Computed values

crystal; system; theory; remark; ΔE_ads per adsorbate (mean, 3.9 nm^-2, negative = exothermic) [eV]; ΔE_ads per adsorbate (mean, 5.9 nm^-2, negative = exothermic) [eV]; ΔE_ads per adsorbate (mean, 9.8 nm^-2, negative = exothermic) [eV]
AlF on Ru(0001); cell cross-section 1.02 nm^2; rev-vdW-DF2; "not checked against measurements; lies above a mixture of thinner and denser layers in rev-vdW-DF2"; -3.21; -3.18; -3.23